Simulation summary

PbSnCl₆ [R3, #146] by PBE+D3 (remark: without LO-TO splitting) -> highest phonon wavenumber at q = 0 (without LO–TO splitting) 277 1/cm